alpha-cesium orthomolybdate (No. 62) / r2SCAN, at 0 K, by one route / spontaneous polarisation: 0 μC cm⁻²
SrCa3Hf4O12 (No. 146) / r2SCAN, at 0 K, by one route / spontaneous polarisation: 36.9 μC cm⁻²